| Formula | Symmetry | Functional | CIE L* | CIE a* | CIE b* | Chroma C* |
|---|---|---|---|---|---|---|
| Mn2TaGa | P4/mmm | DFT (r2SCAN) | 76 | 0.00 | -2 | 2 |